Simulation summary

With GGA-PBEsol, we obtain for the manganese nickel silicide MnNiSi (No. 194) a ΔE_f of -0.49 eV/atom.
With PET-MAD-S 1.6 (machine-learned potential), we obtain for the zinc cadmium mercury sulfide ZnCdHg₂S₄ (No. 6) (3 + 3 superlattice) a ΔE_f of -0.56 eV/atom.
With GGA-PBEsol, we obtain for Ga2AlBN2As2 (Pc) (2 + 2 superlattice) a ΔE_f of -0.24 eV/atom.
Calculations on IrPtNi₂GeSi₃ (No. 6) (1 + 1 superlattice) with r²SCAN (remark: doubtful: it includes the strain energy of another functional's geometry) yield a ΔE_f of -0.55 eV/atom.